Formula  System  Theory  Remark  Activation enthalpy at 298 K (from separated reactants, singlet path) [kJ/mol]
the gas-phase reaction Si(OCH3)3(CH2CH2CH3) + Si(NH2)4 → Si(NH2)3(NHSi(OCH3)2(CH2CH2CH3)) + CH3OH  second reactant: a molecular model of an amino group; surface modeled: silicon nitride  PBE0-D3(BJ)//ωB97X-D3(BJ)  not checked against measurements  96.3